First-principles data

We ran BEEF-vdW on Ir2Co8NiPt in C2 (remark: doubtful: it includes the strain energy of another functional's geometry) and found that its energy of mixing from IrCo4Ni and IrCo4Pt in the C2 structure is 1.782 meV/atom.